| Formula | Case | Theory | Remark | Thermodynamic charge transition level ε(-3/-4) referenced to the Si0.25Ge0.75 valence band maximum [eV] | EC − Et (-3/-4, Si0.25Ge0.75) [eV] | ε(-3/-4) − E_VBM, a-SiO2 [eV] | Separation between the amorphous SiO2 conduction-band edge and the -3/-4 trap level, EC − Et [eV] |
|---|---|---|---|---|---|---|---|
| Si vacancy near the SiO2/relaxed Si0.25Ge0.75(001) interface | 2.4 Å from interface 1 on the Si0.25Ge0.75 side, at a site with 2 Ge and 2 Si nearest neighbours | HSE06 | one site in one model; one charge is only metastable; the defect moves or rebonds away from this site; its rebonding leaves an atom further out short of a bond; not converged with the cell's size; this method missed its lab check | 0.90 | -0.07 | 5.26 | 2.22 |